Within rev-vdW-DF2, SiCl2N(CH3)2* on ScSi(010) (Sc/Si termination, cell with c < a < b) (remark: some starts fell apart, so it may be short-lived) is found to have a longest silicon-chlorine bond length in the adsorbate of 2.51 Å.